Simulation summary

According to DFT (PBEsol), the band of the bend of OH bonded to Si (the 2nd highest in wavenumber of 3 such; 2 modes per cell) at the reacting site after the step Si-O-H* + HfCl4 → Si-O-HfCl3* + HCl (earlier: SiCl4 binds at O-H and loses Cl as HCl, then H2O replaces the grafted group's Cl with OH, releasing HCl (three times)) on α-cristobalite SiO2(101) surface with 4.9 single silanol groups per nm² (1.6 nm² supercell) (remark: not checked against measurements; the product may have lower forms) has an out-of-plane IR intensity per cell of 55 km/mol.